r²SCAN predicts that an oxygen-on-nitrogen substitution (ON) (site 7 of 7) in tetragonal Y3Sc4N7 (I4mm) (14.3% O doping) has a cell length a of 3.303 Å, a c lattice constant of 32.83 Å, a mean dopant-site bond length (CN = 6) of 2.382 Å and a per-atom volume change ΔV/V0 of -0.832 %.
r²SCAN predicts that orthorhombic Ga3AsSb2 (Pmm2) has a cell length a of 4.234 Å, a b lattice parameter of 12.70 Å and a c lattice constant of 5.961 Å.
r²SCAN predicts that a tungsten-on-vanadium substitution (W_{V}) in orthorhombic HfVGa (Imma) (substitution level 1/12) has a cell length a of 5.027 Å, a b lattice parameter of 5.256 Å, a c lattice constant of 7.482 Å, a mean dopant-site bond length (CN = 6) of 2.618 Å and a per-atom volume change ΔV/V0 of 0.447 %.
r²SCAN predicts that Mo substituting for W in TaW2 (I4/mmm) (1 in 18) has a cell length a of 3.197 Å, a c lattice constant of 9.657 Å, a mean dopant-site bond length (CN = 8) of 2.762 Å and a per-atom volume change ΔV/V0 of -0.060 %.
r²SCAN gives a chlorine-on-oxygen substitution (ClO) (site 5 of 5) in orthorhombic MgSn2O5 (Cmc21) (5% Cl doping) a cell length a of 3.925 Å, a b lattice parameter of 10.51 Å, a c lattice constant of 10.60 Å, a mean dopant-site bond length (CN = 3) of 2.514 Å and a per-atom volume change ΔV/V0 of 5.059 %.
r²SCAN predicts that a scandium-on-hafnium substitution (ScHf) in orthorhombic Cs2Ag2HfSe4 (C222) (substitution level 1/4) has a cell length a of 6.326 Å, a b lattice parameter of 14.50 Å, a c lattice constant of 6.314 Å, a mean dopant-site bond length (CN = 4) of 2.566 Å and a per-atom volume change ΔV/V0 of -0.118 %.
r²SCAN predicts that a titanium-on-iron substitution (TiFe) in rhombohedral Fe2O3 (ferric oxide) (R-3c) (substitution level 1/16) has a cell length a of 4.976 Å, a c lattice constant of 13.62 Å, a mean dopant-site bond length (CN = 6) of 1.981 Å and a per-atom volume change ΔV/V0 of 12.60 %.
r²SCAN predicts that trigonal Ca2RuZn6 (P-3m1) has a cell length a of 5.657 Å, a c lattice constant of 5.822 Å, a D_calc of 5.903 g/cm^3, a mean nearest-neighbour distance of 2.665 Å and a minimum distance between any two atoms of 2.559 Å.
r2SCAN+D3(BJ) gives orthorhombic InAlSe3 (Cmc21) a cell length a of 3.925 Å, a b lattice parameter of 20.28 Å, a c lattice constant of 6.432 Å, a D_calc of 4.913 g/cm^3, a mean nearest-neighbour distance of 2.444 Å and an average nearest-neighbor distance around In (CN = 6) of 2.755 Å.
r²SCAN predicts that a tantalum-on-calcium substitution (TaCa) (next to 6 Ge) in hexagonal CaInGe (P63/mmc) (25% Ta doping) has a cell length a of 4.538 Å, a mean dopant-site bond length (CN = 6) of 2.784 Å and a per-atom volume change ΔV/V0 of -4.703 %.
r²SCAN predicts that a rhodium-on-iridium substitution (RhIr) in orthorhombic La3IrO7 (Cmcm) (substitution level 1/4) has a cell length a of 11.24 Å, a b lattice parameter of 7.442 Å, a c lattice constant of 7.622 Å, a mean dopant-site bond length (CN = 6) of 2.024 Å and a per-atom volume change ΔV/V0 of -0.129 %.
GGA-PBEsol gives an aluminum-on-silicon substitution (AlSi) in hexagonal Cr5BSi3 (P63/mcm) (substitution level 1/12) a cell length a of 6.971 Å, a c lattice constant of 4.629 Å, a mean dopant-site bond length (CN = 13) of 2.600 Å and a per-atom volume change ΔV/V0 of 0.752 %.
r²SCAN predicts that a tin-on-iron substitution (SnFe) in orthorhombic FeAl6 (Cmcm) (16.7% Sn doping) has a cell length a of 7.494 Å, a b lattice parameter of 6.532 Å, a c lattice constant of 8.755 Å, a mean dopant-site bond length (CN = 10) of 2.790 Å and a per-atom volume change ΔV/V0 of 4.398 %.
r²SCAN gives a nitrogen-on-germanium substitution (NGe) (site 1 of 6) in monoclinic ordered Sn0.2Ge0.6Si0.2 (Cm) (substitution level 1/18) a cell length a of 13.29 Å, a b lattice parameter of 3.969 Å, a c lattice constant of 10.09 Å, a mean dopant-site bond length (CN = 4) of 2.263 Å and a per-atom volume change ΔV/V0 of -3.583 %.
r²SCAN gives Sc substituting for Zr (site 2 of 4) in Zr4V3N7 (R3m) (8.33% Sc) (remark: doubtful: the cells may differ in a second way, such as a distortion that only some of them made, so their differences needn't come from the stated change) a cell length a of 3.132 Å, a c lattice constant of 52.29 Å, a mean dopant-site bond length (CN = 6) of 2.218 Å and a per-atom volume change ΔV/V0 of -0.415 %.
r²SCAN gives tetragonal ordered Ta7W0.5Mo0.5 (P4/mmm) a cell length a of 6.568 Å and a c lattice constant of 6.573 Å.